DFT results

At the DD-RSH-CAM level, Pb on Bi's site in Bi6SeO12 in R-3 shows a transition level above valence band (+1/-1) of 1.40 eV and a transition level below conduction band (+1/-1) of 2.21 eV.